Simulation summary

[LDA] wurtzite-type GaN with magnesium substituted on 16.7% and titanium on 16.7% of the cation sites, (0001) film, biaxial strain ε = +2%, one Ga32Mg8Ti8N48 quasirandom cell, no domain walls (remark: not checked against measurements): piezoelectric stress constant e33 = 1.73 C/m², piezoelectric stress constant e31 = -0.32 C/m², piezoelectric stress constant e15 = -0.16 C/m², effective piezoelectric stress coefficient e31,f of a clamped film = -1.09 C/m²